Simulation summary

Calculations on ordered In0.4Al0.6As0.8Sb0.2 (space group Imm2) with PET-OMat-S+D3(BJ) (machine-learned potential) yield a transverse speed of sound in a polycrystal of 2.569 km/s and an elastic Debye temperature of 287.1 K.
Calculations on ordered BaGeAs1.5P0.5 (space group C2) with PBEsol yield a transverse speed of sound in a polycrystal of 1.923 km/s and an elastic Debye temperature of 213.2 K.
Calculations on the Ir-Co-Ag compound IrCo4Ag3 (space group P3m1) with PBEsol yield a transverse speed of sound in a polycrystal of 2.347 km/s and an elastic Debye temperature of 331.1 K.
With PET-OMat-S (machine-learned potential), we obtain for the Ir-Co-Au compound Ir10CoAu (space group C2/m) a transverse speed of sound in a polycrystal of 2.748 km/s and an elastic Debye temperature of 373.3 K.
Calculations on the Co-Pd-Ni compound CoPd3Ni4 (space group I4/mmm) with PBEsol yield a transverse speed of sound in a polycrystal of 2.945 km/s and an elastic Debye temperature of 427.3 K.
With r2SCAN, we obtain for the Zr-Ti-V-Mn compound ZrTi2V6Mn3 (space group Immm) a transverse speed of sound in a polycrystal of 2.623 km/s and an elastic Debye temperature of 368.9 K.
With PET-OMat-S (machine-learned potential), we obtain for ordered Ti5Zn4Al0.5Ga0.5 (space group I4/mmm) a transverse speed of sound in a polycrystal of 2.754 km/s and an elastic Debye temperature of 367.0 K.
With SevenNet-l3i5 (machine-learned potential), we obtain for the gallium tin bismuth arsenide Ga2Sn4BiAs (space group I-4) a transverse speed of sound in a polycrystal of 1.063 km/s and an elastic Debye temperature of 112.4 K.
With SevenNet-0 (machine-learned potential), we obtain for Y3Cu4Si3Ge (space group Imm2) a transverse speed of sound in a polycrystal of 2.590 km/s and an elastic Debye temperature of 336.0 K.
Calculations on As2 P1 Sc4 Se1 (space group P4/mmm) with HSEsol yield a transverse speed of sound in a polycrystal of 3.844 km/s and an elastic Debye temperature of 471.9 K.
With PET-OMat-S (machine-learned potential), we obtain for the Ca-Ir-Al-Ga compound Ca6Ir6Al2Ga (space group Immm) a transverse speed of sound in a polycrystal of 2.198 km/s and an elastic Debye temperature of 266.2 K.
With PBEsol, we obtain for the lanthanum manganese germanide LaMn3Ge2 (space group P6_3/mmc) a transverse speed of sound in a polycrystal of 2.568 km/s and an elastic Debye temperature of 335.5 K.
With MACE-MPA-0 (machine-learned potential), we obtain for Ti2Co3NiAl10 (space group Amm2) a transverse speed of sound in a polycrystal of 4.327 km/s and an elastic Debye temperature of 595.1 K.
Calculations on the Pd-Ni-Cu compound PdNiCu2 (space group R-3m) with PBEsol yield a transverse speed of sound in a polycrystal of 2.738 km/s and an elastic Debye temperature of 398.7 K.
Calculations on ordered Ba1.5Sr0.5VO4 (space group Amm2) with PET-OMat-S (machine-learned potential) yield a transverse speed of sound in a polycrystal of 3.019 km/s and an elastic Debye temperature of 402.1 K.
Calculations on Cd1 Hg6 Se4 Te8 Zn5 (space group Fmm2) with Stillinger-Weber (force field) yield a transverse speed of sound in a polycrystal of 1.590 km/s and an elastic Debye temperature of 172.3 K.
Calculations on Mg6ZnHgSe6Te2 (space group Cm) with PET-OMAD-S (machine-learned potential) yield a transverse speed of sound in a polycrystal of 1.778 km/s and an elastic Debye temperature of 197.4 K.
Calculations on Cd1 Mn1 Nb1 O6 Zn1 (space group P1) with MACE-MPA-0 (machine-learned potential) yield a transverse speed of sound in a polycrystal of 3.075 km/s and an elastic Debye temperature of 448.2 K.
With PET-OMat-S (machine-learned potential), we obtain for Al3 Cu1 Ge2 In2 Mg1 (space group Amm2) a transverse speed of sound in a polycrystal of 1.939 km/s and an elastic Debye temperature of 242.2 K.
Calculations on Ti6MoWSi8 (space group Cmmm) with MACE-MPA-0 (machine-learned potential) yield a transverse speed of sound in a polycrystal of 3.263 km/s and an elastic Debye temperature of 447.1 K.
Calculations on the magnesium yttrium hafnium oxide MgY2HfO6 (space group P2_1/c) with PBEsol yield a transverse speed of sound in a polycrystal of 3.463 km/s and an elastic Debye temperature of 502.3 K.
With PET-OMAD-S (machine-learned potential), we obtain for Pd6CuAg3Sb2 (space group Cm) a transverse speed of sound in a polycrystal of 1.946 km/s and an elastic Debye temperature of 260.2 K.
With MACE-MPA-0 (machine-learned potential), we obtain for ordered Sc3Hf0.5Zr0.5 (space group Pmm2) a transverse speed of sound in a polycrystal of 2.975 km/s and an elastic Debye temperature of 342.3 K.
Calculations on the K-Sr-Cd-Bi compound K4Sr3CdBi4 (space group I-42m) with PBEsol yield a transverse speed of sound in a polycrystal of 1.260 km/s and an elastic Debye temperature of 120.9 K.